formula	symmetry	system	functional	remark	result
C4Li5Ni2Rh6	Cmmm, no. 65	-	PBE	-	formation energy per atom 0.01 eV/atom
NbRe	Cmmm, no. 65	-	r2SCAN	-	density of states N(E) averaged over approximately EF ± 0.2 eV 0.526 states/eV per atom; average vF 7.374 10⁵ m/s
spinel cobalt(II,III) sulfide	-	-	RPBE	-	density of states N(E) averaged over approximately EF ± 0.4 eV 0.731 states/eV per atom
GeO4Si	P3, no. 143	ordered P3 structure with 50% unlike-atom pairs	rigid-ion Morse (force field)	-	relative energy vs. P321 ordering -4.774 meV per atom
Na13LiMn2O9	P3	-	PBE+U	-	net spin moment 0.40 μB per atom
Al5P2As3	Cm	-	PET-OMat-S (machine-learned potential)	without LO-TO splitting	highest-frequency Γ mode without LO–TO splitting 417 cm^-1
CuMg5O6	Cm, no. 8	-	SevenNet-0 (machine-learned potential)	-	VRH shear modulus G 41.88 GPa; E_VRH 112.7 GPa; Poisson's ratio (Voigt–Reuss–Hill average) 0.345; polycrystalline longitudinal elastic wave velocity vl 7.203 km/s; shear sound speed (polycrystalline) 3.500 km/s; Debye characteristic temperature from elastic data 520.6 K
BaN2Na4	I4_1/amd, no. 141	at 2 GPa	PW91	-	cell volume per atom 21.2 Å³/atom